Simulation summary

Compound	System	Functional	Remark	²⁵Mg Fermi contact term a_iso [MHz]	Axial component b of the ²⁵Mg hyperfine tensor (A∥ = A_iso + 2b) [MHz]
MgO	technetium-for-magnesium substitution, charge +1, spin 1, about D4h symmetry, nucleus: Mg with 6 O at 2.07 to 2.14 Å, 3.02 Å from the atom with the most spin, mean of 8 alike	hybrid DFT (HSE06)	the isotropic part lacks core polarization	-0.52	-0.16